First-principles data

According to HSE06 + SOC, conduction-band electrons in MgZnSnO4 [Imma, no. 74] has a Seebeck coefficient at 600 K (doping 1e+18 per cm³) of -424 μV/K, a Seebeck coefficient at 600 K (doping 1e+19 per cm³) of -232 μV/K and a Seebeck coefficient at 600 K (doping 1e+20 per cm³) of -81 μV/K.